r²SCAN run on ZnMg3Ba [P6_3/mmc, no. 194] finished: free-carrier plasma energy without interband screening = 3.67 eV, minimum unscreened plasma energy over polarizations = 3.50 eV, lowest plasmon energy = 9.61 eV, plasmonic figure of merit −ε′/ε″ at 633 nm = 0.40, solar-weighted absorptance of an optically thick sample = 36 %, visible light transmittance of a 10 nm film = 26 %
r²SCAN run on AuHf [P4/nmm, no. 129] finished: free-carrier plasma energy without interband screening = 4.49 eV, minimum unscreened plasma energy over polarizations = 3.72 eV, lowest plasmon energy = 13.25 eV, solar-weighted absorptance of an optically thick sample = 49 %, visible light transmittance of a 10 nm film = 22 %, width of the hyperbolic region = 0.00 eV
r²SCAN run on Ti3Rh2Pt2 [C2/m] finished: free-carrier plasma energy without interband screening = 2.79 eV, minimum unscreened plasma energy over polarizations = 2.58 eV, lowest plasmon energy = 12.30 eV, solar-weighted absorptance of an optically thick sample = 43 %, visible light transmittance of a 10 nm film = 15 %, width of the hyperbolic region = 0.00 eV
r2SCAN+rVV10 run on BiY4Te3 [Cmmm, no. 65] finished: free-carrier plasma energy without interband screening = 4.64 eV, lowest plasmon energy = 15.72 eV, solar-weighted absorptance of an optically thick sample = 52 %, visible light transmittance of a 10 nm film = 62 %, width of the hyperbolic region = 0.00 eV, mean imaginary part of the interband dielectric function from 800 to 2500 nm = 2.9
r²SCAN run on Co4Fe5 [I4/mmm, no. 139] finished: free-carrier plasma energy without interband screening = 6.83 eV, minimum unscreened plasma energy over polarizations = 6.73 eV, lowest plasmon energy = 6.97 eV, plasmonic figure of merit −ε′/ε″ at 633 nm = 0.10, solar-weighted absorptance of an optically thick sample = 36 %, visible light transmittance of a 10 nm film = 26 %
r²SCAN run on Ir3PrB2 [P6/mmm, no. 191] finished: free-carrier plasma energy without interband screening = 4.15 eV, minimum unscreened plasma energy over polarizations = 3.55 eV, lowest plasmon energy = 14.16 eV, solar-weighted absorptance of an optically thick sample = 46 %, visible light transmittance of a 10 nm film = 21 %, width of the hyperbolic region = 0.00 eV
r²SCAN run on UOs3 [Pm-3m] finished: free-carrier plasma energy without interband screening = 7.25 eV, lowest plasmon energy = 15.36 eV, solar-weighted absorptance of an optically thick sample = 35 %, visible light transmittance of a 10 nm film = 12 %, mean imaginary part of the interband dielectric function from 800 to 2500 nm = 36
r²SCAN run on InSr2Si2 [Cmmm, no. 65] finished: free-carrier plasma energy without interband screening = 4.27 eV, minimum unscreened plasma energy over polarizations = 4.00 eV, lowest plasmon energy = 11.85 eV, plasmonic figure of merit −ε′/ε″ at 633 nm = 0.13, solar-weighted absorptance of an optically thick sample = 50 %, visible light transmittance of a 10 nm film = 39 %